First-principles data

Compound  Symmetry  System  measured  Method  Result
InGa2Al2P5  Imm2  (100) surface, 7.8 Å film  -  SevenNet-0+D3(BJ) (machine-learned potential)  γ_surf 1.0 J/m^2
cuprite (cuprous oxide)  -  -  a = 4.27 Å (cubic, 300 K), density = 6 g/cm³ (cubic, 298 K)  DFT (PBE)  a-axis length 4.295 angstrom; mass density 5.996 g cm⁻³; nearest-neighbor distance averaged over all atoms 1.860 angstrom; minimum atomic pair distance r_min 1.860 angstrom
LiCo₃O₆  C2/m  neutral vacancy on the Co sublattice (V_Co) (site 1 of 2), 30-site supercell  -  DFT (PBEsol)  net spin magnetisation per cell 8.999 μB; largest atomic spin magnetic moment 0.833 μB
Al₆As₅P(10-10)  P31m  slab thickness = 12.1 Å  -  DFT (PBE)  conduction band minimum below the vacuum level 3.8 eV